DFT results

At the r2SCAN+rVV10 level, the Ta₂N (101̄0)/LaGaO₃ (110) interface shows a shortest distance across of 1.96 Å and an interface dipole of 1.32 eV.
At the r2SCAN+rVV10 level, the NdHg (100)/Sb₂S₃ (100) interface shows a shortest distance across of 2.79 Å and an interface dipole of -1.36 eV.
According to r2SCAN+rVV10, the TaSi₂ (101̄0)/Sb₂S₃ (100) interface has a shortest distance across of 2.17 Å and an interface dipole of -1.09 eV.
According to r2SCAN+rVV10, the PtSi (011)/InP (110) interface has a shortest distance across of 2.23 Å and an interface dipole of 0.33 eV.